Computed values

[HSE06] Co3Si2 in P-3m1 (remark: doubtful: it includes the strain energy of another functional's geometry): energy of formation = -0.16 eV per atom
[N12] Nb₇Pt intermetallic in R3̄m: density of states within about 0.4 eV of the Fermi level = 0.865 states/eV per atom
[HSE03] InAl₂As₂Sb in I4̄m2, (100) face, 10.6 Å thick: electron affinity = 4.18 eV
[r2SCAN+D3(BJ)] Ti4C2O in C2/m, (001) surface, 4.6 Å film: density of states within about 0.2 eV of the Fermi level = 0.549 states/eV per atom
[HISS] thallium niobium oxide (Tl₃NbO₄) in Imm2, point defect Hg_Tl (3-fold site), on 1 of 12 sublattice sites (remark: doubtful): computed widest gap near the Fermi level = 1.687 eV
[HSE06] PdNiZnIn intermetallic in F4̄3m, (110) face, 6.5 Å thick (remark: doubtful: it includes the strain energy of another functional's geometry): surface energy = 1.09 J/m²
[PET-OMat-S (machine-learned potential)] PdSn₅ intermetallic in Fmmm, point defect Co_Pd, on 1 of 4 sublattice sites: substitution energy = 1.11 eV
[PBEsol] nickel orthosilicate in Fd3̄m, point defect Li_Si, on 1 of 4 sublattice sites (remark: doubtful): substitution energy = 3.34 eV
[r2SCAN] Mg₃Ru intermetallic in I4/mmm, (100) face, 4.1 Å thick: work function = 3.24 eV
[BEEF-vdW] Co2Pt in I4/mmm, (110) surface, 7.4 Å film: density of states within about 0.2 eV of the Fermi level = 1.149 states/eV per atom, spin polarisation near the Fermi level = -64.76 %, largest spin moment on one atom = 1.907 μB
[HSEsol] cotunnite-type manganese(II) fluoride, (001) face, 3.4 Å thick (remark: not the ground state): computed band gap = 4.69 eV [measured: bulk MnF2 (rutile, P42/mnm): band gap 9.0 eV]
[HSE06] sodium diselenide in P6₃/mmc, (112̄0) face, 9.3 Å thick: computed smallest direct gap = 1.723 eV
[HSE06] lithium strontium arsenide (LiSrAs) in Pnma, (010) face, 6.7 Å thick: mean distance to the nearest neighbour = 2.770 Å, distance between the film's outermost nuclei = 6.385 Å, shortest distance between two atoms = 2.564 Å
[LDA] LaCu2Bi2S2O4 in C2/m, I substituting for S, 1 in 8 (remark: doubtful: it includes the strain energy of another functional's geometry): substitution energy = -0.50 eV
[LDA] calcium ruthenium iridium oxide (Ca₂RuIrO₆) in C2/m: density of states within about 0.4 eV of the Fermi level = 0.664 states/eV per atom, spin polarisation near the Fermi level = -1.84 %, largest spin moment on one atom = 0.106 μB
[PET-MAD-S 1.6 (machine-learned potential)] Y₆C₂N in C2/m, (010) face, 3.5 Å thick: surface energy = 1.06 J/m²
[PET-OMAD-S (machine-learned potential)] magnesium beryllium mercury sulfide (MgBeHg₆S₈) in F4̄3m: energy of formation = -0.42 eV per atom
[optB88-vdW] V₄C₃Si in P6₃/mmc, point defect Ta_V (6-fold site), x_Ta = 4.17%: density of states within about 0.4 eV of the Fermi level = 0.630 states/eV per atom
[HSE06] tetragonal SrCuO₂, point defect Ga_Cu, on 1 of 8 sublattice sites: density of states within about 0.4 eV of the Fermi level = 0.125 states/eV per atom
[vdW-DF-C09] rhodium gallium antimonide (RhGaSb) in F4̄3m, point defect Rh_Sb⁰, vs. pure elements, 24 atoms/cell (remark: doubtful: it includes the strain energy of another functional's geometry): defect formation energy = 1.05 eV
[PBEsol] In₂Al₅P₃Sb₄ in R3m, point defect S_P (next to 1 Al and 3 In), x_S = 16.7%: computed gap between filled and empty levels = 0.000 eV
[PBEsol] vanadium gallium carbide (V₂GaC) in R3̄m, (112̄0) face, 5.8 Å thick: work function = 3.97 eV
[rVV10] post-perovskite calcium iridate, point defect Cl_O (4-fold site), on 1 of 18 sublattice sites: density of states within about 0.4 eV of the Fermi level = 0.536 states/eV per atom
[r2SCAN+rVV10] BaNiSn₂ intermetallic in R3̄m: volume = 26.7 Å³ per atom
[r2SCAN] Ir6Pt4NiPd in P-1: volume = 14.3 Å³ per atom
[LDA] Ti₄PtZn intermetallic in P4/mmm, (101) face, 8.9 Å thick (remark: doubtful: it includes the strain energy of another functional's geometry): surface energy = 2.31 J/m²
[DSH] AsNbO₄ in P1̄, point defect Sn_As, on 1 of 6 sublattice sites: computed gap between filled and empty levels = 1.813 eV, net spin moment of the cell = 1 μB, largest spin moment on one atom = 0.148 μB
[r2SCAN+SOC] Hf₄Rh₃Zn intermetallic in I4/mmm, (100) face, 6.9 Å thick: density of states within about 0.2 eV of the Fermi level = 0.578 states/eV per atom
[r2SCANh] TlGeSbBr₆ in P312: computed widest gap near the Fermi level = 2.696 eV, computed gap between filled and empty levels = 2.696 eV
[HSE06] InGa4As4Sb in Cm, (010) surface, 6.2 Å film: surface energy = 0.62 J/m²
[r2SCAN+D3(BJ)-ATM+SOC] Ti₃Ta intermetallic in Imm2, (100) face, 7.0 Å thick: density of states within about 0.2 eV of the Fermi level = 1.296 states/eV per atom
[PBEsol] Ru3CoAl4 in P4/mmm, Ni substituting for Co, 1 in 4: substitution energy = -0.26 eV